## one Co atom on a perfect, vacancy-free 1T-PtSe₂ ML sheet (freestanding)
HSE06+rVV10 on r2SCAN+rVV10 geometries results
remark: the same calculation in r2SCAN+rVV10 missed its lab check
Eb at the lowest-energy site, relative to the free atom (positive = bound): 1.86 eV
saddle-point energy for passing through, measured from the free-atom limit: -0.77 eV

## single Ni atom on free-standing graphene with a six-atom vacancy (one ring removed) whose 6 edge atoms are each terminated by one F
RPBE on r2SCAN+rVV10 geometries results
remark: the same calculation in r2SCAN+rVV10 missed its lab check; a lower state that displaces an atom of the sheet isn't counted
Eb at the lowest-energy site, relative to the free atom (positive = bound): 1.15 eV
energy relative to an adatom on the pristine sheet at its deepest site: -0.39 eV